DFT results

Compound & Symmetry & Case & Functional & Result \\
\hline
Sr$_2$Zn$_3$O$_5$ & Immm, No. 71 & (010) slab, 6.3 Å film & PBEsol & surface energy 0.8 J/m2 \\
Ti6PtAu & Pm-3 & Pd substituting for Au, 1 in 4 & r2SCAN+SOC & substitution energy 0.3 eV \\